{"formula": "reaction [Mg(H₂O)₆]²⁺ ⇌ [Mg(OH)(H₂O)₅]⁺ + H⁺ in aqueous solution", "xc": "PBE0-D3(BJ)/SMD//B3LYP-D4 with no outer waters and a literature proton hydration energy", "remark": "the same calculation in ωB97M-V/SMD missed its lab check; the method's mean absolute error on like measurements is 4.1 log units", "acid ionization constant (pK_a) at 25 °C": 13.0}
{"formula": "the aqueous equilibrium [Hf(C4H3O6)(OH)(H2O)3] ⇌ [Hf(C4H3O6)(OH)2(H2O)]⁻ + H2O + H⁺", "case": "ligand, in any protonation state: L-tartrate", "xc": "PBE0-D3(BJ)/SMD//B3LYP-D4 with no outer waters and a literature proton hydration energy", "remark": "the same calculation in ωB97M-V/SMD missed its lab check; the method's mean absolute error on like measurements is 4.1 log units", "acid ionization constant (pK_a) at 25 °C": 1.6}
{"formula": "[Si(C₂HO₄)(OH)₃(H₂O)] = [Si(C₂O₄)(OH)₃]⁻ + H₂O + H⁺ in water", "case": "ligand, in any protonation state: oxalate", "xc": "LC-ωPBE-D3(BJ)/SMD//B3LYP-D4 with no outer waters and a literature proton hydration energy", "remark": "the same calculation in ωB97M-V/SMD missed its lab check; the method's mean absolute error on like measurements is 4.1 log units", "acid ionization constant (pK_a) at 25 °C": -6.2}
{"formula": "loss of H⁺ from [Ca(H₂PO₄)(H₂O)₇]⁺ to give [Ca(HPO₄)(H₂O)₇] in water", "case": "ligand, in any protonation state: phosphate", "xc": "r2SCAN-D4/SMD//B3LYP-D4 with no outer waters and a literature proton hydration energy", "remark": "the same calculation in ωB97M-V/SMD missed its lab check; the method's mean absolute error on like measurements is 4.0 log units", "acid ionization constant (pK_a) at 25 °C": 5.9}
{"formula": "acid ionization [Cu(C₃H₂O₄)(H₂O)₃](aq) ⇌ H⁺(aq) + [Cu(C₃H₂O₄)(OH)(H₂O)₂]⁻(aq)", "case": "ligand, in any protonation state: malonate", "xc": "LC-ωPBE-D3(BJ)/SMD//B3LYP-D4 with no outer waters and a literature proton hydration energy", "remark": "the same calculation in ωB97M-V/SMD missed its lab check; the method's mean absolute error on like measurements is 4.1 log units", "acid ionization constant (pK_a) at 25 °C": 9.8}
{"formula": "acid dissociation [TaF(OH)₅]⁻ ⇌ [TaOF(OH)₄]²⁻ + H⁺ in aqueous solution", "xc": "ωB97M-V/SMD//B3LYP-D4 with 12 explicit outer waters plus a DLPNO-CCSD(T) correction found without them", "remark": "the same calculation in ωB97M-V/SMD missed its lab check; the method's mean absolute error on like measurements is 1.9 log units", "acid ionization constant (pK_a) at 25 °C": 4.0}
{"formula": "reaction [Cu(H₂O)₄]⁺ ⇌ [Cu(OH)(H₂O)] + 2 H₂O + H⁺ in aqueous solution", "xc": "ωB97M-V/SMD//B3LYP-D4 with 12 explicit outer waters plus a DLPNO-CCSD(T) correction found without them", "remark": "the same calculation in ωB97M-V/SMD missed its lab check; the method's mean absolute error on like measurements is 1.9 log units", "acid ionization constant (pK_a) at 25 °C": 3.8}
{"formula": "acid dissociation [VO₂F(OH)]⁻ ⇌ [VO₃F]²⁻ + H⁺ in aqueous solution", "xc": "ωB97M-V/SMD//B3LYP-D4 with no outer waters and a literature proton hydration energy", "remark": "this method missed its lab check; the method's mean absolute error on like measurements is 4.1 log units", "acid ionization constant (pK_a) at 25 °C": 12.5, "standard Gibbs free energy change for the reaction at 25 °C [kJ/mol]": 71.4}
{"formula": "the aqueous equilibrium [In(H2PO4)(H2O)5]²⁺ ⇌ [In(HPO4)(H2O)5]⁺ + H⁺", "case": "ligand, in any protonation state: phosphate", "xc": "ωB97M-V/SMD//B3LYP-D4 with no outer waters and a literature proton hydration energy", "remark": "this method missed its lab check; the method's mean absolute error on like measurements is 4.1 log units", "acid ionization constant (pK_a) at 25 °C": -0.8, "standard Gibbs free energy change for the reaction at 25 °C [kJ/mol]": -4.6}
{"formula": "acid ionization [NbO(C₂H₄NO₂)(OH)₂(H₂O)](aq) ⇌ H⁺(aq) + [NbO(C₂H₄NO₂)(OH)₃]⁻(aq)", "case": "ligand, in any protonation state: glycinate", "xc": "ωB97M-V/C-PCM//B3LYP-D4 with no outer waters and a literature proton hydration energy", "remark": "the same calculation in ωB97M-V/SMD missed its lab check", "acid ionization constant (pK_a) at 25 °C": 7.9}
{"formula": "the aqueous equilibrium [MoO2(C3H2O4)(OH)(H2O)]⁻ ⇌ [MoO3(C3H2O4)(H2O)]²⁻ + H⁺", "case": "ligand, in any protonation state: malonate", "xc": "ωB97M-V/C-PCM//B3LYP-D4 with no outer waters and a literature proton hydration energy", "remark": "the same calculation in ωB97M-V/SMD missed its lab check", "acid ionization constant (pK_a) at 25 °C": 8.9}
{"formula": "aqueous equilibrium C6H11N3O2²⁺ ⇌ C6H10N3O2⁺ + H⁺", "case": "ligand, in any protonation state: L-histidinate", "xc": "ωB97M-V/SMD//B3LYP-D4 with 12 explicit outer waters plus a DLPNO-CCSD(T) correction found without them", "remark": "the method's mean absolute error on like measurements is 1.0 log units", "acid ionization constant (pK_a) at 25 °C": 1.6}